Within HSE06 on r2SCAN geometries, an H atom (neighbours In at 1.82 Å (which has 4 O); nearest O at 2.65 and 2.69 Å) at interstitial H (charge -1; as H on metal; nearest metals In at 1.8 Å, Ga at 2.3 Å, Ga at 2.7 Å, Zn at 2.8 Å and Zn at 3.0 Å) in amorphous phase of In-Ga-Zn-O with 4:2:3 cation stoichiometry (remark: such values missed their lab check, which had only other elements; a learned potential made the glass; usually not the lowest form at this charge) is found to have a quadrupole coupling C_Q of ²H of 0.047 MHz and a field-gradient asymmetry η of 0.16.
Within transition-state theory on r2SCAN+rVV10, the reaction Hf(NMe2)4 → Hf(NMe2)3* + NMe2* (Hf(NMe2)4 = tetrakis(dimethylamido)hafnium) at a full inhibitor layer of bis(dimethylamino)dimethylsilane (bound by SiMe2(NMe2)2 → SiC4H12N* + C2H6N*; 1.3 per nm²), less one molecule per cell, on bare TiSi<sub>2</sub> (C54) (001) (1.57 nm² cell, gas at 10 Pa) (remark: not checked against measurements; the product can fall back, so it assumes a further step that takes 1 s; the slab has a lower form; with estimated vibrations) is found to have a log10 of the net rate per site in s⁻¹, ignoring competing reactions (150 °C) of -0.6, a log10 of the net rate per site in s⁻¹, ignoring competing reactions (250 °C) of -0.2 and a log10 of the net rate per site in s⁻¹, ignoring competing reactions (350 °C) of 0.1.
the 180° domain wall on (010) in polar orthorhombic (Pca21) ZrO<sub>2</sub> (with the tetragonal pattern kept and the polar layers shifted by half a cell, at -3% biaxial strain across the polar axis) was studied in r2SCAN+rVV10 (remark: not checked against measurements), where its calculated band gap (of a single domain, on the supercell's k-mesh) equals 4.30 eV, its calculated band gap (with the walls, on the supercell's k-mesh) equals 4.26 eV, its valence band edge relative to a single domain's equals 0.06 eV and its conduction band edge relative to a single domain's equals 0.02 eV.
Within transition-state theory on ωB97M-V//r2SCAN+rVV10, the reaction Mo(cht)(CO)3 → Mo(cht)(CO)2* + CO (Mo(cht)(CO)3 = tricarbonyl(cycloheptatriene)molybdenum) at a full inhibitor layer of trimethoxy(propyl)silane (bound by Si(nPr)(OMe)3 + H* → SiC5H13O2* + CH4O; 2.8 per nm²), less one molecule per cell, on amorphous SiO<sub>2</sub> surface bearing 4.1 OH groups per nm² (1.45 nm² cell, gas at 10 Pa) (remark: not checked against measurements; from a constrained structure, not a true saddle; one patch of a glass that a learned potential made; the slab has a lower form; with estimated vibrations) is found to have a Arrhenius activation energy of the reaction from the adsorbed state (250 °C) of 1.24 eV, a log10 of the rate constant of the reaction from the adsorbed state in s⁻¹ (250 °C) of 0.8, a log10 of the reverse rate constant in s⁻¹ (250 °C) of 9.1 and a log10 of the reaction probability per collision (250 °C) of -8.3.
Within r2SCAN, P substituting for Ru at the metastable form of the coincidence interface of RuAl(110) with O-terminated α-quartz SiO2(0001) (one solute atom per 1.26 nm², matched at 10:6 surface cells, rotated by 0°, SiO2 strained by 1.1% and -1%) (remark: this method missed its lab check; an idealized interface, with no sites tried inside the SiO2; the partner has distorted; the clean interface may be only metastable; the host has moments that may be an artifact; the interface was relaxed in a higher electronic state; the conductor would break within itself first; the fracture surfaces are metastable; the bare oxygen-rich face may have a lower form) is found to have a Rice-Wang change in the work of separation per solute atom (negative if embrittling) (solute on the RuAl fracture surface) of -0.08 eV and a change in the work of separation per area (solute on the RuAl fracture surface) of -0.01 J/m².
Within PBE0-D3(BJ)//ωB97X-D3(BJ), the gas-phase dissociative electron attachment e⁻ + YCl3(OMe2) → YCl2(OMe2)⁻ (as loosely held pieces) + Cl (remark: not checked against measurements) is found to have a thermochemical threshold energy at 0 K of 5.06 eV.
the dissociation of adsorbed MoHO<sub>2</sub>F into adsorbed MoO<sub>2</sub>F and H on Mo(110) was studied in optB88-vdW//rev-vdW-DF2 (remark: this method puts whole depositions too far uphill), where its reaction energy (each species adsorbed separately) equals -0.22 eV.
A Ga atom (bonded to 5 O at 1.84 to 2.16 Å) in amorphous InGaZnO<sub>4</sub> (defect-free, quenched sample 6) was studied in HSE06 on r2SCAN geometries (remark: such values missed their lab check; a learned potential made the glass), where its quadrupole coupling C_Q of ⁷¹Ga equals -24.0 MHz.
Within PBEsol on r2SCAN geometries, an added Co atom in organosilicate glass (SiCOH), methyl-to-silicon ratio 2:3 (charge +1, mean over cells) (remark: not checked against measurements; the glass is a bond-switching model) is found to have a barrier to migrate 10 Å from its lowest site of 0.76 eV.
a free-standing (0001) film of 6 cation layers cut from wurtzite (P63mc) AlN (2×2 cell, with 1 × (N³⁻ added on the positive face and N³⁻ taken off on the negative face) per 33 Å² cell) was studied in r2SCAN+rVV10 (remark: not checked against measurements), where its polar displacement in the film's middle as a share of the bulk's (along the bulk's direction) equals 99 %, its polar displacement of the cations relative to the anions in the film's middle (in-plane magnitude) equals 0.000 Å and its polar displacement of the cations relative to the anions in the film's middle (toward the positive face) equals 0.584 Å.
Within ωB97M-V/SMD//B3LYP-D4, the first intermediate in the aqueous cleavage of the Si-O bond of Si(OSi(OH)3)F2-OSi(OH)3 (a cluster model of SiO2) by HF with H3O⁺ (3 further explicit waters, etchant at 1 mol/L, its parts already together, associative path; at this point: adduct) is found to have a Si-O Wiberg bond order (bond to the leaving group) of 0.68, an intrinsic atomic orbital charge on the central Si of 2.02 e and an intrinsic atomic orbital charge on the leaving O of -1.02 e.
the reaction CNC(CH3)NCHO* + O* → CNC(CH3)NCO* + OH* on the Ir(111) surface was studied in r2SCAN+rVV10//rev-vdW-DF2 (remark: not checked against measurements), where its reaction energy (each species adsorbed separately) equals 0.06 eV.